Calculated properties

Within r2SCAN+rVV10 with HSE06 band edges, PtSeTe on WTeSe (remark: this method failed a lab check: barrier for holes) is found to have a VBM of WTeSe relative to PtSeTe of -0.522 eV. Within r2SCAN+rVV10 with HSE06 band edges, a bilayer with WSSe on top of PtSe2 (remark: this method failed a lab check: barrier for holes) is found to have a VBM of PtSe2 relative to WSSe of -0.563 eV. Within r2SCAN+rVV10 with HSE06 band edges, a bilayer with MoS2 on top of ZrS2 (remark: this method failed a lab check: barrier for holes) is found to have a VBM of ZrS2 relative to MoS2 of -0.745 eV. Within r2SCAN+rVV10 with HSE06 band edges, a bilayer with PtSTe on top of PtTeS (remark: unreliable, as it has next to no gap; this method failed a lab check: barrier for holes) is found to have a VBM of PtTeS relative to PtSTe of -0.961 eV. a bilayer with In2Se3-oct on top of WSeS was studied in r2SCAN+rVV10 with HSE06 band edges (remark: this method failed a lab check: barrier for holes), where its VBM of WSeS relative to In2Se3-oct equals 0.869 eV. Within r2SCAN+rVV10 with HSE06 band edges, PtSe2 on MoSSe (remark: this method failed a lab check: barrier for holes) is found to have a VBM of MoSSe relative to PtSe2 of 0.209 eV. a bilayer with MoTeS on top of MoSSe was studied in r2SCAN+rVV10 with HSE06 band edges (remark: this method failed a lab check: barrier for holes), where its VBM of MoSSe relative to MoTeS equals 0.590 eV. Within r2SCAN+rVV10 with HSE06 band edges, a bilayer with Mo0.5W0.5Se2 on top of HfS2 (remark: this method failed a lab check: barrier for holes) is found to have a VBM of HfS2 relative to Mo0.5W0.5Se2 of -1.42 eV.